Task: estimate the TASK result for orthorhombic Al6Os2FeTi2Hf (Imm2) (remark: doubtful).
Answer: average electron effective mass 0.45 mₑ

Task: estimate the r2SCAN result for YAgS2 (P-421m).
Answer: average electron effective mass 0.48 mₑ

Q: What does HSEsol give for monoclinic SnSrS3 (C2/m)?
A: The average electron effective mass is 0.65 mₑ.

Q: What does HLE17 give for tetragonal SnZrBa2N4 (I-4)?
A: The average electron effective mass is 0.63 mₑ.

Task: estimate the LDA result for trigonal Hf3S4Se2 (P3m1).
Answer: average electron effective mass 0.55 mₑ

Q: What does HLE17 give for tetragonal CsFrAt2 (P4/mmm)?
A: The average electron effective mass is 0.29 mₑ.

Task: estimate the r2SCAN+D3(BJ) result for monoclinic Ca2Sr2SiGeO8 (C2).
Answer: average electron effective mass 0.44 mₑ

Task: estimate the PBEsol result for triclinic Al2Sr2Si2PN5 (P1) (remark: doubtful).
Answer: average electron effective mass 0.72 mₑ

Q: What does r2SCAN give for Li4CaBi2 (R-3m)?
A: The average electron effective mass is 0.35 mₑ.

Q: What does PBEsol give for rhombohedral BeK2Rb2As2 (R-3m)?
A: The average electron effective mass is 0.26 mₑ.

Task: estimate the PBEsol result for monoclinic SnZnLi2S2Se2 (C2).
Answer: average electron effective mass 0.20 mₑ

Task: estimate the r2SCAN+D3(BJ) result for HfZrTiS6 (Cm) (remark: doubtful).
Answer: average electron effective mass 0.78 mₑ

Task: estimate the r2SCAN result for monoclinic Ca2Ba2Li4SbAs3 (Cm) (remark: doubtful).
Answer: average electron effective mass 0.45 mₑ

Q: What does PBEsol give for Na2SnF6 (P-31m)?
A: The average electron effective mass is 0.66 mₑ.

Task: estimate the HISS result for tetragonal SnGe2SiSe8 (P-4).
Answer: average electron effective mass 1.44 mₑ

Task: estimate the r2SCAN result for tetragonal AlKSe2 (I4/mcm).
Answer: average electron effective mass 0.24 mₑ

Q: What does r2SCAN+D4 give for tetragonal ordered Rb2Te0.5Se0.5 (P4/mmm)?
A: The average electron effective mass is 0.33 mₑ.

Task: estimate the PBEsol result for tetragonal Au2SrO2 (I41/amd).
Answer: average electron effective mass 0.11 mₑ

Q: What does HISS+SOC give for trigonal PbCaSO6 (P312)?
A: The average electron effective mass is 0.50 mₑ.

Q: What does r2SCAN+rVV10 give for MgPbSeS (P1) (remark: doubtful)?
A: The average electron effective mass is 0.53 mₑ.

Q: What does rVV10 give for monoclinic Sc3Br2ClI6 (Cm)?
A: The average electron effective mass is 3.13 mₑ.

Q: What does r2SCAN give for orthorhombic Al3GaInSb5 (Imm2)?
A: The average electron effective mass is 0.09 mₑ.

Task: estimate the r2SCAN result for rhombohedral Sn4SSeTe2 (R3m).
Answer: average electron effective mass 0.18 mₑ

Task: estimate the PBEsol result for hexagonal calcium monoaluminate (CaAl2O4) (P6322).
Answer: average electron effective mass 0.44 mₑ

Task: estimate the r2SCAN-L result for orthorhombic ZnAg2SiS2Se2 (Fmm2).
Answer: average electron effective mass 0.17 mₑ

Q: What does r2SCAN give for rhombohedral Ga7P3As3Sb (R3m) (remark: doubtful: the gap is so narrow that the bands may be inverted)?
A: The average electron effective mass is 0.08 mₑ.

Task: estimate the r2SCAN result for cubic RhAgCs2F6 (Fm-3m).
Answer: average electron effective mass 0.97 mₑ

Q: What does LDA give for monoclinic BiSbSSe2 (Cm)?
A: The average electron effective mass is 0.18 mₑ.

Q: What does PBEsol+D3 give for trigonal BiMgKCl6 (P312)?
A: The average electron effective mass is 1.15 mₑ.

Q: What does SCAN+rVV10 give for LaPdP (F-43m)?
A: The average electron effective mass is 0.49 mₑ.

Task: estimate the r2SCAN result for CsRbK2ZnP2 (R3m).
Answer: average electron effective mass 0.30 mₑ

Task: estimate the r2SCAN result for rhombohedral BiScS3 (R3c).
Answer: average electron effective mass 0.75 mₑ